DFT results

crystal; space group; system; method; remark; Fermi contact term for ⁶⁹Ga [MHz]; dipolar hyperfine coupling T(⁶⁹Ga) (A∥ = A_iso + 2T) [MHz]
alpha-quartz SiO2; P3221; copper–gallium complex (Cu_i–Ga_Si), charge -1, spin 1/2, about C1 symmetry, nucleus: Ga with 4 O at 1.77 to 1.85 Å, part of the defect, 2.82 Å from the atom with the most spin; PBEsol on HSE06 geometries; "this charge is never the stable one; the isotropic part lacks core polarization"; 20.5; 0.28